At the LDA+SOC level, a (0001) film of HfTa2Nb2 (about 10 Å thick (on the ordered crystal's own axes), with Ti for the outermost Ta) shows a net moment of 0.00 μB/atom.